Relaxed structures from a DFT study of the reaction Co(CH3CH(CH3)NCHCNCH(CH3)CH3)* → Co* + CH3CH(CH3)NCHCNCH(CH3)CH3* on Co/Si-terminated CoSi(100) precovered with 12.8 Si per nm²

They can include metastable forms and reference structures, such as a clean host or a free molecule. Learned potentials proposed many of the starting structures, and made any amorphous part.

A slab (Co64Si84), relaxed in rev-vdW-DF2 with the first 64 atoms held:
148
Lattice="12.4992 0 0 0 12.4992 0 0 0 27.5" pbc="T T F"
Co 0 2.219 6
Co 6.25 2.219 6
Co 3.125 5.344 6
Co 9.374 5.344 6
Co 0 8.469 6
Co 6.25 8.469 6
Co 3.125 11.594 6
Co 9.374 11.594 6
Si 0.983 0 6.055
Si 7.232 0 6.055
Si 4.107 3.125 6.055
Si 10.357 3.125 6.055
Si 0.983 6.25 6.055
Si 7.232 6.25 6.055
Si 4.107 9.374 6.055
Si 10.357 9.374 6.055
Si 4.687 0.58 6.874
Si 10.937 0.58 6.874
Co 2.468 1.562 6.929
Co 8.718 1.562 6.929
Si 1.562 3.704 6.874
Si 7.812 3.704 6.874
Co 5.593 4.687 6.929
Co 11.842 4.687 6.929
Si 4.687 6.829 6.874
Si 10.937 6.829 6.874
Co 2.468 7.812 6.929
Co 8.718 7.812 6.929
Si 1.562 9.954 6.874
Si 7.812 9.954 6.874
Co 5.593 10.937 6.929
Co 11.842 10.937 6.929
Co 4.687 2.468 8.21
Co 10.937 2.468 8.21
Co 1.562 5.593 8.21
Co 7.812 5.593 8.21
Co 4.687 8.718 8.21
Co 10.937 8.718 8.21
Co 1.562 11.842 8.21
Co 7.812 11.842 8.21
Si 0.58 1.562 8.264
Si 6.829 1.562 8.264
Si 3.704 4.687 8.264
Si 9.954 4.687 8.264
Si 0.58 7.812 8.264
Si 6.829 7.812 8.264
Si 3.704 10.937 8.264
Si 9.954 10.937 8.264
Co 5.344 0 9.138
Co 11.594 0 9.138
Si 3.125 0.983 9.084
Si 9.374 0.983 9.084
Co 2.219 3.125 9.138
Co 8.469 3.125 9.138
Si 0 4.107 9.084
Si 6.25 4.107 9.084
Co 5.344 6.25 9.138
Co 11.594 6.25 9.138
Si 3.125 7.232 9.084
Si 9.374 7.232 9.084
Co 2.219 9.374 9.138
Co 8.469 9.374 9.138
Si 0 10.357 9.084
Si 6.25 10.357 9.084
Co 0.019 2.216 10.419
Co 6.249 2.222 10.403
Co 3.114 5.329 10.429
Co 9.391 5.349 10.436
Co 0.019 8.466 10.419
Co 6.249 8.471 10.403
Co 3.114 11.578 10.429
Co 9.391 11.598 10.436
Si 4.097 3.142 10.471
Si 10.37 3.149 10.484
Si 0.973 6.224 10.514
Si 7.245 6.245 10.487
Si 4.097 9.391 10.471
Si 10.37 9.399 10.483
Si 0.973 12.474 10.515
Si 7.245 12.495 10.487
Si 4.685 0.558 11.26
Si 10.952 0.57 11.313
Co 2.463 1.528 11.337
Co 8.729 1.577 11.31
Si 1.573 3.685 11.313
Si 7.808 3.738 11.278
Co 5.601 4.694 11.343
Si 4.685 6.808 11.261
Si 10.952 6.82 11.313
Co 2.463 7.778 11.337
Co 8.729 7.826 11.31
Si 1.573 9.935 11.313
Si 7.809 9.988 11.278
Co 5.601 10.943 11.343
Co 11.84 4.698 11.409
Co 11.84 10.948 11.409
Si 6.843 1.593 12.646
Co 4.694 2.423 12.569
Co 10.95 2.454 12.589
Si 6.843 7.843 12.646
Co 4.694 8.673 12.569
Co 10.95 8.703 12.589
Co 1.553 5.525 12.719
Co 7.87 5.617 12.69
Co 1.553 11.775 12.72
Co 7.871 11.866 12.69
Si 0.581 1.581 12.755
Si 3.74 4.66 12.829
Si 0.581 7.831 12.755
Si 3.74 10.91 12.829
Si 9.995 4.696 12.882
Si 9.995 10.945 12.883
Co 5.396 0.01 13.524
Si 3.163 0.84 13.452
Si 9.374 1.011 13.471
Co 2.261 3.024 13.501
Co 8.377 3.137 13.466
Si 6.19 4.016 13.532
Co 5.395 6.26 13.523
Si 3.163 7.09 13.452
Si 9.374 7.26 13.471
Co 2.261 9.274 13.501
Co 8.377 9.386 13.466
Si 6.19 10.265 13.532
Si 12.464 3.931 13.612
Si 12.464 10.181 13.614
Co 11.592 0.033 13.742
Co 11.593 6.283 13.741
Si 4.951 1.91 14.905
Si 1.176 6.247 14.944
Si 4.95 8.158 14.906
Si 1.176 12.497 14.945
Si 7.109 0.073 14.973
Si 7.109 6.324 14.973
Si 8.468 4.41 15.299
Si 8.468 10.658 15.3
Si 1.646 3.907 15.502
Si 1.646 10.157 15.503
Si 10.794 1.281 15.595
Si 8.469 1.985 15.597
Si 10.797 7.533 15.592
Si 8.471 8.234 15.597
Si 2.657 1.79 15.712
Si 10.684 5.198 15.668
Si 2.657 8.039 15.711
Si 10.685 11.446 15.669
Si 11.957 3.307 16.087
Si 11.959 9.557 16.096
